{"compound": "hydroxyl-covered (0001) face of alpha-Al2O3 bearing 15.3 bridged OH groups per square nanometre", "system": "F atom (bonded to Ga; accepting an H bond from O; one of 3 alike) of intact adsorbed GaF3, coverage = 0.73/nm2", "method": "PBEsol ΔSCF on r2SCAN+rVV10 geometries", "remark": "its lab check passed, but had no case like this", "F 1s XPS peak position on a binding-energy scale zeroed at the adsorbate-free surface's vacuum level and calibrated with one measured line [eV]": 689.66}
{"compound": "bare Ru(0001)", "system": "F atom (in F5Mo; bonded to Mo, and to Ru of the surface; F-Mo 2.11 Å, F-surface Ru 2.16 Å; one of 2 alike) of the adsorbed product of the step MoF6 → MoF5* + F*, coverage 0.99 per nm²", "method": "r2SCAN ΔSCF on r2SCAN+rVV10 geometries", "remark": "its lab check passed, but had no case like this; the product may have lower forms", "F 1s core-electron binding energy (CEBE) from EF on a scale anchored to one measured line [eV]": 683.33}
{"compound": "α-cristobalite SiO2 (101) with silanol number αOH = 4.9 nm⁻² (single silanols)", "system": "F atom (bonded to Ta; F-Ta 1.84 Å) of intact adsorbed TaF5, coverage = 0.61/nm2", "method": "PBEsol ΔSCF on r2SCAN+rVV10 geometries", "remark": "its lab check passed, but had no case like this", "F 1s XPS peak position on a binding-energy scale zeroed at the adsorbate-free surface's vacuum level and calibrated with one measured line [eV]": 692.23}
{"compound": "hydroxylated monoclinic HfO2(-111), with 2.3 terminal OH and 2.3 bridging OH per nm²", "system": "F atom (bonded to S, and to Hf of the surface) of intact adsorbed SF6, coverage 0.76 per nm²", "method": "PBEsol ΔSCF on r2SCAN+rVV10 geometries", "remark": "its lab check passed, but had no case like this; less sure, as electrons probably drifted into a level that the hole pulls down", "F 1s XPS peak position on a binding-energy scale zeroed at the adsorbate-free surface's vacuum level and calibrated with one measured line [eV]": 693.64}
{"compound": "Si(100)-(2×1), with one F on each dimer atom", "system": "surface F atom (bonded to Hf of the adsorbate; 0.2 Å below the adsorbate-free surface's top heavy atom) beside reacted HfCl4 (split into Cl3FHf (with F from the slab, on F) and Cl (on Si)), coverage 0.85 per nm²", "method": "PBEsol ΔSCF on r2SCAN+rVV10 geometries", "remark": "its lab check passed, but had no case like this; other products may be lower", "F 1s XPS peak position on a binding-energy scale zeroed at the adsorbate-free surface's vacuum level and calibrated with one measured line [eV]": 690.68}